rev-vdW-DF2 predicts that acetone adsorbed on bare Rh(111) (molecularly adsorbed at 1.01 per nm²) has a shortest bond from adsorbate C to surface Rh of 2.11 Å.